α-germanium telluride, at 1.5 GPa; PBE0; calculated smallest direct gap: 1.177 eV